Formula & System & Functional & Remark & E_seg^FS, substitutional solute from bulk CuAl₂ to the CuAl₂ fracture surface (negative = bound) [eV] \\
\hline
W on the Cu site at the CSL interface between Al-terminated θ-CuAl₂(001) and N-terminated TaN(0001) in the WC structure & A = 1.08 nm² per solute, coincidence lattice of 3:15 surface meshes, azimuthal rotation 15°, TaN strained by 0.1% and -3.7% & DFT-r2SCAN & not checked against measurements; an idealized interface, with no sites tried inside the TaN; the fracture surfaces are metastable; a lower, rearranged form isn't counted; may depend strongly on the coverage; the conductor would break within itself first & -1.67 \\